Calculated properties

| crystal | space group | system | theory | remark | workfunction [eV] |
|---|---|---|---|---|---|
| TaW6 intermetallic | I4/mmm, tetragonal | (101) face, slab thickness = 9.4 Å | optB86b-vdW | - | 4.30 |
| BaPdIn intermetallic | P213, cubic | (001) face, slab thickness = 10.7 Å | PBEsol | - | 3.26 |
| ordered Zr0.5Ti0.5As | R3m, rhombohedral | (11-20) face, slab thickness = 5.5 Å | PBEsol | - | 4.19 |
| TiNb2Ru6Al3 intermetallic | Immm, orthorhombic | (001) face, slab thickness = 19.4 Å | HSE12s | - | 4.52 |
| lutetium scandium oxide LuScO2 | R-3m, rhombohedral | (11-20) face, slab thickness = 8.6 Å | HSE06 | doubtful | 2.45 |
| francium arsenide Fr3As | P63/mmc, hexagonal | (0001) face, slab thickness = 17.0 Å | r2SCAN | doubtful | 1.60 |
| Nb2Co7 | - | (001) film, about 12 Å thick, with Cu for the outermost Co | WC | - | 4.83 |
| Ti2MoPd | Fm-3m | (110) surface, 6.6 Å film | PBEsol | - | 4.55 |
| Au2Ag3 intermetallic | R-3m, rhombohedral | (0001) face, slab thickness = 11.8 Å | LDA | - | 4.98 |
| uranium(IV) oxysulfide (UOS) | P4/nmm, tetragonal | (100) face, slab thickness = 3.7 Å | PBEsol | doubtful | 4.35 |
| Mg4RhNi intermetallic | P4/mmm, tetragonal | (110) face, slab thickness = 6.6 Å | r2SCAN | - | 3.95 |
| PtPd2Te3Se3 | P3m1 | (11-20) surface, 7.8 Å film | PBEsol | - | 4.85 |
| yttrium scandium nitride YSc2N3 | P4/nmm, tetragonal | (100) face, slab thickness = 4.9 Å | PBEsol | - | 3.12 |
| Mg2PdSn2 intermetallic | - | (101)-cut slab, thickness: approx. 9 Å, indexing: ordered cell, substitution: Cd for outermost Mg | optB88-vdW | - | 4.07 |
| terbium titanium silicide TbTiSi | P4/nmm, tetragonal | (100) face, slab thickness = 6.0 Å | PBEsol | - | 3.55 |
| NbMoPd4 | Pmmm | (110) surface, 4.5 Å film | r2SCAN | - | 4.70 |